Simulation summary

[r2SCAN+U] BiInNi2O6 in #146: B_0 = 165 GPa
[HSE06 hybrid DFT] NbS6Ta3 in #182: phonon mean free path at which the normalized cumulative κ_L reaches 0.5 (BTE with HSE06, T = 300 K) = 195.4 nm, four-phonon scattering fraction for heat-carrying phonons at 300 K (BTE, HSE06) = 3.1 %